DFT results

optB88-vdW gives Nb₂MoSi [P4₂/mmc] (remark: doubtful: it includes the strain energy of another functional's geometry) a heat of formation of -0.31 eV/atom.
HSE06 gives Au₂Rh₂Ge₂Se₅S₃ [Cm] a heat of formation of -0.39 eV/atom.